Formula; Space group; System; Functional; Remark; Result
NbTaC2; #12; +0.8% axial strain in the [001] direction; r2SCAN; -; "longest distance from Ta to its first shell of neighbours 2.240 Å; mean transverse strain -0.196 %"
Nb5TaN6; #25; +2% axial strain in the [100] direction; PBE; -; "longest distance from Ta to its first shell of neighbours 2.242 Å; mean transverse strain -0.479 %"
TaDyO4; #13; -3% axial strain in the [010] direction; PBEsol; not the ground state; "longest distance from Ta to its first shell of neighbours 2.188 Å; mean transverse strain 0.758 %"
Ta3Ti2C5; C2/m; +1.5% uniaxial strain along [010]; r2SCAN; -; "longest distance from Ta to its first shell of neighbours 2.245 Å; mean transverse strain -0.221 %"
Nb3Ta3Si4; #38; -; PBE; -; longest distance from Ta to its first shell of neighbours 2.691 Å
Ta2O5; Cmmm; +1.5% uniaxial strain along [010]; PBEsol; -; "longest distance from Ta to its first shell of neighbours 2.227 Å; mean transverse strain -0.428 %"
Ni2TaHf2Si3; #8; under biaxial strain of -0.8% in the (001) plane; PBEsol; -; "longest distance from Ta to its first shell of neighbours 3.404 Å; strain normal to the (001) plane 0.651 %"
Mo2Re2TaP5; #38; under an applied pressure of 2.5 GPa; PBE; -; "longest distance from Ta to its first shell of neighbours 2.491 Å; change in volume -1.105 %"
PtTaAs2Br2; #6; -0.5% axial strain in the [010] direction; PBE+D3(BJ); -; longest distance from Ta to its first shell of neighbours 2.863 Å
Ta2HfV2C5; #71; -; r2SCAN; -; longest distance from Ta to its first shell of neighbours 2.269 Å
VTaTiSi6; #3; under biaxial strain of -1% in the (001) plane; r2SCAN; -; "longest distance from Ta to its first shell of neighbours 2.711 Å; strain normal to the (001) plane 0.385 %"
Ru4Nb2TaTi; #38; -; r2SCAN; -; longest distance from Ta to its first shell of neighbours 3.302 Å
NbTaN2; #25; under biaxial strain of +1.2% in the (100) plane; PBE; -; "longest distance from Ta to its first shell of neighbours 2.250 Å; strain normal to the (100) plane -0.406 %"
NbTaO5; #12; -3.6% axial strain in the [010] direction; r2SCAN; -; "longest distance from Ta to its first shell of neighbours 2.124 Å; mean transverse strain 0.585 %"
TaTiSiGe; #25; under biaxial strain of -0.8% in the (010) plane; PBEsol; -; "longest distance from Ta to its first shell of neighbours 3.100 Å; strain normal to the (010) plane 0.835 %"
Nb4Ta3N7; #12; under an applied pressure of 6 GPa; PBEsol; -; "longest distance from Ta to its first shell of neighbours 2.168 Å; change in volume -1.686 %"